Calculated properties

β-Si3N4(0001) surface with 6.0 OH groups and 6.0 NH groups per nm², etch step (*N)SiF3 + HF(g) + H2O(g) → *NH + H2O(g) + SiF4(g) (HF breaking the last Si-N back bond, with H2O as the proton's relay; once the site has reacted with 2 HF), 1.50 nm² cell; transition-state theory on HSE06-D3(BJ)//r2SCAN+rVV10 with a CCSD(T) cluster correction (remark: r2SCAN+rVV10 missed its lab check on barriers; the adsorbed state has already changed a bond; the reference surface relaxed to a lower form; the surface is metastable, as it has a lower form); log10 of the rate constant in s⁻¹ for passage from the adsorbed state through the TS at 25 °C: -14.2; log10 of the rate constant in s⁻¹ for passage from the adsorbed state through the TS at 250 °C: -3.2; log10 of the rate constant in s⁻¹ for passage from the adsorbed state through the TS at 600 °C: 2.7
Ge(111), with one H on each top Ge atom, etch step (*Ge)3Ge(OH) + H2O(g) + NH3(g) → (*Ge)2Ge(OH)2 + *GeH + NH3(g) (H2O breaking the Ge-Ge back bond, with NH3 as the proton's relay), 1.25 nm² cell; transition-state theory on RPBE//r2SCAN+rVV10 (remark: r2SCAN+rVV10 missed its lab check on barriers); log10 of the rate constant in s⁻¹ for passage from the adsorbed state through the TS at 25 °C: -36.8; log10 of the rate constant in s⁻¹ for passage from the adsorbed state through the TS at 250 °C: -16.2
α-quartz SiO2(0001) with 9.7 geminal silanols per nm², etch step (*O)SiCl3 + HCl(g) + H2O(g) → *OH + H2O(g) + SiCl4(g) (HCl breaking the last Si-O back bond, with H2O as the proton's relay; once the site has reacted with 1 HCl), 1.44 nm² cell; transition-state theory on RPBE//r2SCAN+rVV10 (remark: r2SCAN+rVV10 missed its lab check on barriers; a higher saddle may lie on the way; a proton is already shared or passed in the adsorbed state); log10 of the rate constant in s⁻¹ for passage from the adsorbed state through the TS at 25 °C: -9.3
clean Si(001)-2×1, strained by +1.5% in its plane, reaction Ge2H6(g) → GeH3* + GeH3* (dissociative adsorption; the two halves go to facing atoms of two dimer rows) at whichever two nearby dimer atoms give the lowest path (bare Si and bare Si), 2.44 nm² cell; transition-state theory on r2SCAN+rVV10 (remark: this method missed its lab check on barriers; a barrierless path may exist; a spin crossing wasn't calculated; the path was followed in a higher electronic state); common logarithm of the rate constant in s⁻¹ for the adsorbed reactant to cross the barrier at 400 °C: 7.9; common logarithm of the rate constant in s⁻¹ for the adsorbed reactant to cross the barrier at 600 °C: 9.1
hydroxylated α-Al2O3(0001), with 15.3 bridging OH per nm², reaction Cr(CO)6 → Cr(CO)5* + CO (neutral ligand's displacement), 1.37 nm² cell; transition-state theory on ωB97M-V//r2SCAN+rVV10 (remark: not checked against measurements; the saddle may be that of another motion); common logarithm of the rate constant in s⁻¹ for the adsorbed reactant to cross the barrier at 300 °C: 1.4; common logarithm of the rate constant in s⁻¹ for the adsorbed reactant to cross the barrier at 400 °C: 3.2
Si0.5Ge0.5(100) with coadsorbed OH (on every dimer Si) and H (on every dimer Ge) in an alternating-side pattern along the row, etch step (*GeH)(*Si)2Si(OH) + HF(g) + HF(g) → (*Si)2SiF(OH) + *GeH2 + HF(g) (HF breaking the Si-Ge dimer bond, with a second HF as the proton's relay), at the Si that starts bonded to O at 1.66, Si at 2.35, Si at 2.36 and Ge at 2.47 Å, whose 2.47 Å bond breaks, 1.22 nm² cell; transition-state theory on rev-vdW-DF2//r2SCAN+rVV10 (remark: r2SCAN+rVV10 missed its lab check on barriers; a higher saddle may lie on the way; one random arrangement of the alloy); log10 of the rate constant in s⁻¹ for passage from the adsorbed state through the TS at 25 °C: -10.0; log10 of the rate constant in s⁻¹ for passage from the adsorbed state through the TS at 250 °C: -0.3; log10 of the rate constant in s⁻¹ for passage from the adsorbed state through the TS at 600 °C: 4.9